Simulation summary

WAl5 (P6322), Bi at the Al position (site 3 of 3), 1 out of 30 / DFT-PBEsol / mean density of states in a window of roughly ±0.4 eV centred on EF 0.239 states/eV per atom
Be2 Cd1 P8 Si4 Zn1 (C2) / optB86b-vdW / mean density of states in a window of roughly ±0.4 eV centred on EF 0.103 states/eV per atom
Ga3 Pt2 Sc3 (P-62m), (10-10) surface plane, 6.1 Å slab / DFT-r2SCAN / mean NN distance 2.669 Å / separation of the film's two opposite outermost atomic planes 4.369 Å / shortest nearest-neighbor distance 2.633 Å
α-Ta5Si3 (I4/mcm), Fe substituting for Ta (site 3 of 3), 10% Fe / mBEEF / mean density of states in a window of roughly ±0.4 eV centred on EF 0.387 states/eV per atom / spin polarisation of the electronic states near the Fermi level -0.47 % / total magnetic moment per cell 3.183 μB / highest spin magnetic moment among all atomic sites 2.860 μB